Calculated properties

| crystal | symmetry | system | method | remark | result |
|---|---|---|---|---|---|
| wurtzite GaN co-doped with Mg (37.5% of cation sites) and W (12.5% of cation sites) | - | zero stress, single Ga24Mg18W6N48 SQS, lowest-energy unconstrained switching path found, 48 f.u. reversed | r2SCAN | not checked against measurements | energy barrier to polarisation reversal, ΔEb 59.4 meV per formula unit |
| bixbyite-phase Y2O3(111) after hydroxylation, with 3.1 OH/nm² in bridging positions | - | surface Y atom (bonded to 5 O; 1.6 Å below the adsorbate-free surface's top heavy atom; one of 2 alike) beside the adsorbed product of the step O-H* + AlMe3 → O-AlMe2* + CH4, coverage = 0.52/nm2 | r2SCAN ΔSCF on r2SCAN+rVV10 geometries | its lab check passed, but had no case like this; its calibration, in a metal, may not carry over; the product may have lower forms; less sure for a transition metal in a compound | binding energy Eb of the yttrium 3d5/2 level with respect to the vacuum level of the surface without adsorbates (calibrated to one measured line) 160.15 eV |
| AlCl(ads) → Al(ads) + Cl(ads) on RhAl(110) (Al/Rh termination) with 8.9 O nm⁻² preadsorbed | - | periodic surface cell of 1.01 square nanometres | RPBE//rev-vdW-DF2 | the saddle has no imaginary mode on a rigid slab; the surface itself rearranges; the layer rearranges into a higher form than its reference, and a lower one may exist; may include a further rebuilding of the surface; any barrier to entering the layer is left out | apparent activation barrier, referenced to the gas-phase reactant -2.25 eV |
| amorphous oxide of Ga and Zn in the atomic ratio 5:1 | - | Zn atom (with a share of the trapped electrons; neighbours O at 1.96, 2.01 and 2.04 Å; nearest metal Ga at 2.54 Å; 2.29 Å from the defect) at interstitial H (charge -1; as a hydroxyl; nearest metals Zn at 2.3 Å, Ga at 2.3 Å, Ga at 2.4 Å, Ga at 2.7 Å and Ga at 3.0 Å) | HSE06 on r2SCAN geometries | such values missed their lab check; a learned potential made the glass; metals trap two of the electrons; includes a lasting rearrangement of the glass; the sign means little, as η is near 1 | C_Q (e²qQ/h) of ⁶⁷Zn -17.4 MHz; η (EFG) 0.97 |
| HCl* + O* → OH* + Cl* on an Al-terminated NiAl(100) slab | - | - | harmonic transition-state theory on r2SCAN+rVV10//rev-vdW-DF2 | the same calculation in rev-vdW-DF2 missed its lab check on barriers; no saddle, as the path falls straight to the products; a reactant or product has no intact minimum | log10 of the reverse rate constant in s⁻¹ at 300 °C, per site at unit coverages -3.3 |
| Rh | #225 | randomly distributed Mg_Rh substitutional defects, N_defects/N_sites = 2.9/100 | LDA on PBEsol geometries | - | density of states at the Fermi level 1.2 states/(eV atom) |
| cubic Sc2O3 | - | substitutional Al on the Sc site (AlSc), Sc site in a shell of 6 O, mean radius 2.12 Å, charge states 0 and -1 with net moments of 0 μB and 1 μB respectively | r2SCAN | one charge would lose its carrier to a band; from an extrapolated curve; such values missed their lab check | structural relaxation energy of the q = -1 state from the atomic positions of the q = 0 state 0.97 eV; Huang–Rhys factor S for relaxation in charge state -1 from the geometry of charge state 0 21 |
| antipolar orthorhombic Pbca ZrO2 with cation fractions of 6.25% lanthanum and 6.25% tantalum | - | coherent with the (001) plane of the polar phase at 0% biaxial strain, in its own most stable orientation, one SQS supercell (Zr28La2Ta2O64) | r2SCAN+rVV10 | not checked against measurements | smallest pseudocubic lattice constant 5.068 angstrom; intermediate pseudocubic lattice parameter 5.097 angstrom; longest pseudocubic lattice parameter 5.290 angstrom |
| SiOₓ (amorphous, x = 1.5, cell formula Si44O66) | - | one triplet O2 molecule, at one cell's bottleneck, in a ring of 10 Si and 9 O atoms, centred 2.49 Å from the nearest atom of the undisturbed glass, closest contact O to O 2.65 Å, at the transition state | r2SCAN+rVV10 | the glass is a bond-switching model; the search can miss sites where the gas takes an electron or reacts | total Bader charge of the molecule -0.02 e; integrated spin density on the molecule divided by the free-molecule value 0.99; molecular bond length 1.223 angstrom; max. glass-atom displacement 0.15 angstrom; glass strain energy 0.06 eV |
| inward O diffusion at Pd(111) | - | 5.0 O/nm² adlayer (3/cell), weakest-bound atom, subsurface ≤ 2.15 Å deep → 2.15–4.3 Å deep, most stable site of each range, rest on the surface | BEEF-vdW + harmonic transition-state theory on rescaled rev-vdW-DF2 geometries and vibrations | not checked against measurements | decadic logarithm of the 200 °C rate coefficient in s⁻¹ -3.5; decadic logarithm of the 300 °C rate coefficient in s⁻¹ -0.6; decadic logarithm of the 400 °C rate coefficient in s⁻¹ 1.4 |
| atomic H adsorbed on Ir(211) precovered with 3.7 Si per nm² | - | 1.09 nm² cell | rev-vdW-DF2 | - | Bader net charge Q_ads -0.14 e; ΔΦ_ads -0.01 eV; maximum harmonic vibrational wavenumber of the adsorbate 1391 cm⁻¹ |
| transition state for the gas-phase ligand-exchange reaction SiH3Br + AlH3 → SiH4 + AlH2Br | - | on the singlet surface | ωB97X-D3(BJ) | - | Si···Br separation in the bond undergoing cleavage 2.52 angstrom; MBO of the breaking Si–Br bond 0.62; Al···H separation in the bond undergoing cleavage 1.67 angstrom; MBO of the breaking Al–H bond 0.46; length of the forming Si–H bond 1.71 angstrom; Mayer's bond order for the nascent silicon-hydrogen bond 0.46 |
| wurtzite GaN | P63mc | Ca on Ga's site next to Mg on Ga's site, charge 0, spin 1, about C1 symmetry, nucleus: Ga with 4 N at 1.92 to 1.95 Å, 1.93 Å from the atom with the most spin | r2SCAN on HSE06 geometries | - | site spin magnetisation (Voronoi-cell integration) -0.007 electrons |
| N,F-codoped monoclinic HfO2 (P21/c) with N on 3.12% and F on 3.12% of anion sites | - | relaxed lattice, Hf32O60N2F2 simulation cell | PBEsol | not checked against measurements | total energy difference with respect to the polar Pca2_1 polymorph -67.2 meV per formula unit |
| ordered Hf0.5Zr0.5O2 | #65 | Co at an interstitial site (Co_i), chemical potentials referenced to the elemental phases | rev-vdW-DF2 with HSE06 band edges | a lower state may be missing; not checked against measurements | midgap formation energy 2.01 eV; q minimizing the formation energy E_f(q) at EF = Eg/2 above the VBM 1 e |
| amorphous mixed oxide of indium, gallium and zinc in the atomic proportions 5:1:3 | - | O atom (bonded to 3 In and 1 Zn; 3.59 Å from the defect) at interstitial H (charge -1; as a hydroxyl; nearest metals In at 2.5 Å, In at 2.5 Å, Zn at 2.5 Å, In at 2.6 Å and In at 2.7 Å) | HSE06 on r2SCAN geometries | such values missed their lab check; a learned potential made the glass; it may ionize in a larger cell; metals trap two of the electrons, and in HSE06 such forms are almost never as stable as charge +1; includes a lasting rearrangement of the glass | nuclear quadrupole coupling constant C_Q of ¹⁷O -2.58 MHz |
| cubic ZnSe | - | substitutional Fe on the Zn site (FeZn), M_tot = 5 μ_B at q = +1, M_tot = 4 μ_B at q = 0 | DD-r2SCAN | - | mass-weighted atomic displacement between the relaxed +1 and 0 charge states 1.82 amu^½ Å; maximum ionic displacement between the +1 and 0 charge states 0.06 angstrom |
| pristine Au(111) | - | surface Au atom (bonded to 9 Au, and to Cl of the adsorbate; level with the adsorbate-free surface's top heavy atom; one of 5 alike) beside the adsorbed product of the step MoCl5 → MoCl4* + Cl*, coverage = 0.86/nm2 | r2SCAN+rVV10 | the real surface's full reconstruction is left out; the product may have lower forms | smallest bond length d(Au–Au) 2.79 angstrom; longest Au-Au bond distance 3.14 angstrom; length of the Au-Cl bond to the adsorbed species 2.61 angstrom |
| HfF4 surface with (100) orientation | - | reaction Hf* + 4 F* + H2O(g) → Hf vacancy + HfF3(OH)(g) + HF(g) at a top Hf atom (originally bonded to 6 F), in-plane supercell area: 1.52 nm2 | RPBE//r2SCAN+rVV10 | r2SCAN+rVV10 missed its lab check on which materials etch | net reaction energy per atom removed 1.34 eV |
| unterminated diamond(001) surface in its 2×1 reconstruction | - | neutral Si atom on C's site, 1.01 nm² simulation cell | HSE06-D3(BJ)//r2SCAN+rVV10 | r2SCAN+rVV10 missed its lab check | segregation energy from layer 9 to layer 2, negative if favorable -2.32 eV; E_seg(9→4), inter-row site, negative = favourable -1.46 eV; segregation energy from the ninth to the sixth atomic layer, negative if favourable -0.07 eV |
| gaseous SiH(NEt2)2 | - | name: bis(diethylamido)hydridosilicon | G0W0@ωB97X-D3(BJ)//ωB97X-D3(BJ) | not checked against measurements | binding energy of the occupied level numbered 19 from the HOMO, degenerate sets counted once 16.5 eV; binding energy of the occupied level numbered 20 from the HOMO, degenerate sets counted once 17.4 eV; binding energy of the occupied level numbered 21 from the HOMO, degenerate sets counted once 18.9 eV; binding energy of the occupied level numbered 22 from the HOMO, degenerate sets counted once 19.4 eV; binding energy of the occupied level numbered 23 from the HOMO, degenerate sets counted once 20.8 eV; binding energy of the occupied level numbered 24 from the HOMO, degenerate sets counted once 23.0 eV |
| CH2 on Mo(110) precovered with 1.7 ethylbenzene molecules per nm² | - | 1.75 nm² cell, PhEt: ethylbenzene | RPBE//rev-vdW-DF2 | the same calculation in rev-vdW-DF2 missed its lab check on clean surfaces; the search may have missed a lower arrangement of the layer; the clean surface's cell may differ in width | change in adsorption energy relative to the clean surface (positive = weaker binding) 0.10 eV |
| the reaction AlH(CH3)2* → AlH(CH3)* + CH3* on Al-terminated Al3Ta(110) precovered with 3.6 N(CH3)2 per nm² | - | 1.4 nm² cell | harmonic transition-state theory on RPBE//rev-vdW-DF2 | the layer rearranges into a higher form than its reference, and a lower one may exist; only an estimate, as no saddle converged; the reactant is unbound in this method, so this means little | base-10 logarithm of the forward reaction rate constant in s⁻¹ at 200 °C 12.5; base-10 logarithm of the forward reaction rate constant in s⁻¹ at 300 °C 12.6; base-10 logarithm of the forward reaction rate constant in s⁻¹ at 400 °C 12.7 |
| bixbyite-phase In2O3(111) after hydroxylation, with 3.4 OH/nm² in bridging positions | - | O atom (in C2H3O2; bonded to C, and to In of the surface) of reacted acetic acid (split into C2H3O2 (on In) and H (on O)), coverage = 0.56/nm2 | PBEsol ΔSCF on r2SCAN+rVV10 geometries | other products may be lower | binding energy Eb of the oxygen 1s level with respect to the vacuum level of the surface without adsorbates (calibrated to one measured line) 536.17 eV; O 1s core-level shift with respect to the substrate line 2.11 eV |